Simulation summary

At the r2SCAN+rVV10 level, the reaction AlMe2(OiPr) → AlMe(OiPr)* + Me* (AlMe2(OiPr) = isopropoxodimethylaluminium) at a full inhibitor layer of (dimethylamino)trimethylsilane (bound by SiMe3(NMe2) → SiC5H14N* + ½ H2; 2.0 per nm²) on W(110) (clean surface) (supercell area of 1.48 nm²) (remark: not checked against measurements; from a constrained structure, not a true saddle; the top may be a constrained point on the way into the layer) shows an energy of the transition state with respect to the separated reactants of -0.03 eV and a ΔE_TS, inhibited minus uninhibited surface, each at its best site of 2.95 eV.
According to HSE06-D3(BJ)//r2SCAN+rVV10, the reaction O-[C6H15Si]* + Ru(EtCp)2 → O-Ru(EtCp)* + [C6H15Si]EtCp (Ru(EtCp)2 = bis(ethylcyclopentadienyl)ruthenium) at a full inhibitor layer of butyl(dimethylamino)dimethylsilane (bound by SiMe2(nBu)(NMe2) + H* → SiC6H15* + C2H7N; 2.1 per nm²) on a-SiO2 (4.1 OH/nm²) (supercell area of 1.45 nm²) (remark: not checked against measurements; from a constrained structure, not a true saddle; one patch of a glass that a learned potential made; the slab has a lower form) has an energy of the transition state with respect to the separated reactants of 3.77 eV and a transition-state energy relative to the adsorbed state of 4.54 eV.
According to HSE06-D3(BJ)//r2SCAN+rVV10, the reaction C5HF6O2* + H2 → Hhfac + H* at a full inhibitor layer of hexafluoroacetylacetone (enol) (bound by Hhfac + OH* → C5HO2F6* + H2O; 2.7 per nm²) on a-Al2O3 (7.2 OH/nm²) (supercell area of 1.11 nm²) (remark: r2SCAN+rVV10 missed its lab check on layers' densities and losses; one patch of a glass that a learned potential made; the slab has a lower form) has an energy of the transition state with respect to the separated reactants of 1.59 eV, a highest barrier measured from an on-path minimum of 1.43 eV, a reaction energy with the products still adsorbed, referenced to the separated reactants of 1.51 eV, a reaction energy including product desorption, relative to the separated reactants of 1.80 eV and a byproduct desorption energy, E_des of 0.29 eV.
At the optB88-vdW//r2SCAN+rVV10 level, the reaction [C2H5O]* + Hf(MeCp)2Me(OMe) → Me* + [C2H5O]Hf(MeCp)2(OMe) (Hf(MeCp)2Me(OMe) = methoxo(methyl)bis(methylcyclopentadienyl)hafnium) at a full inhibitor layer of ethanol (bound by EtOH → C2H5O* + ½ H2; 5.7 per nm²) on bare Ru(0001) (1.57 nm² cell) (remark: not checked against measurements; an unconfirmed saddle) shows an energy of the transition state with respect to the separated reactants of 1.38 eV and a transition-state energy relative to the adsorbed state of 2.21 eV.
According to r2SCAN+rVV10, the reaction [C2F3O2]* + HfCl4 → Cl* + [C2F3O2]HfCl3* at a full inhibitor layer of CF3COOH (bound by CF3COOH + OH* → C2O2F3* + H2O; 4.2 per nm²), less one molecule per cell, on amorphous HfO2 with 6.7 OH per nm² (1.19 nm² cell) (remark: not checked against measurements; an unconfirmed saddle; one patch of a glass that a learned potential made) has an energy of the transition state with respect to the separated reactants of -0.14 eV and a transition-state energy relative to the adsorbed state of 0.67 eV.
According to optB88-vdW//r2SCAN+rVV10, the reaction Mo(CO)6 → MoC6O6(NH2)* (in which the surface's Si-N bond parts, with what it took from the surface in brackets) at a full inhibitor layer of trichloro(propyl)silane (bound by Si(nPr)Cl3 + H* → SiC3H7Cl2* + HCl; 2.6 per nm²), less one molecule per cell, on amorphous Si3N4 with 4.3 NH2 and 4.3 NH per nm² (1.16 nm² cell) (remark: not checked against measurements; from a constrained structure, not a true saddle; its edge-sharing tetrahedra may be unusually reactive; one patch of a glass that a learned potential made; the slab has a lower form) has an energy of the transition state with respect to the separated reactants of 1.45 eV, a transition-state energy relative to the adsorbed state of 2.12 eV and a ΔE_TS, inhibited minus uninhibited surface, each at its best site of 0.55 eV.
According to rev-vdW-DF2//r2SCAN+rVV10, the reaction Mo(PhEt)2 → Mo(PhEt)* + PhEt* (Mo(PhEt)2 = bis(ethylbenzene)molybdenum) at a full inhibitor layer of butanethiol (bound by BuSH → C4H9S* + ½ H2; 5.6 per nm²), less one molecule per cell, on TiN(100) (clean surface) (supercell area of 1.78 nm²) (remark: not checked against measurements; a structure isn't fully relaxed; from a constrained structure, not a true saddle; the inhibitors move aside, over an unknown barrier; the reference layer relaxed to a lower form) has an energy of the transition state with respect to the separated reactants of 7.81 eV and a ΔE_TS, inhibited minus uninhibited surface, each at its best site of 7.60 eV.